Calculated properties

## Ti3Al6Ge (space group Cmmm)
DFT-PBEsol results
magnetic moment per atom: 0.0 Bohr magnetons per atom

## Zr12Co15Al32 (space group P4/mmm)
DFT-PBEsol results
magnetic moment per atom: 0.0 Bohr magnetons per atom

## Ca2SnO4 (calcium orthostannate) (space group Pnma)
DFT-r2SCAN results
magnetic moment per atom: 0.0 Bohr magnetons per atom

## Ta2BC (space group Cmcm)
DFT-PBEsol results
magnetic moment per atom: 0.0 Bohr magnetons per atom

## PdSn2 (space group Pm-3m)
DFT-r2SCAN results
magnetic moment per atom: 0.0 Bohr magnetons per atom

## PdGeTe3 (space group R-3m)
r2SCAN+rVV10 results
magnetic moment per atom: 0.0 Bohr magnetons per atom

## Na4NbAlAs4 (space group I222)
DFT-r2SCAN results
magnetic moment per atom: 0.0 Bohr magnetons per atom

## MgHfSi2O7 (space group Imma)
DFT-r2SCAN results
magnetic moment per atom: 0.0 Bohr magnetons per atom

## MoHg7As6P7 (space group R3)
r2SCAN+rVV10 results
magnetic moment per atom: 0.0 Bohr magnetons per atom

## BiCoO3 (space group R3c)
DFT-r2SCAN results
magnetic moment per atom: 0.0 Bohr magnetons per atom

## LiBa24Sb6I29 (space group C2/m)
HSEsol results
magnetic moment per atom: 0.0 Bohr magnetons per atom

## Ga4Al2O7 (space group Cmc2_1)
DFT-HSE06 results
magnetic moment per atom: 0.0 Bohr magnetons per atom

## BiAsO3 (space group P2_1/m)
r2SCAN+rVV10 results
magnetic moment per atom: 0.0 Bohr magnetons per atom

## BaPb2O3 (space group P-3)
vdW-DF-cx results
magnetic moment per atom: 0.0 Bohr magnetons per atom

## K5Zr8W44Bi8 (space group P4/mmm)
r2SCAN+rVV10 results
remark: the magnetic order is undecided
magnetic moment per atom: 0.0 Bohr magnetons per atom

## Al2Mo2O8(AsO4) (space group C2/c)
PBE0 results
remark: the magnetic order is undecided
magnetic moment per atom: 0.1 Bohr magnetons per atom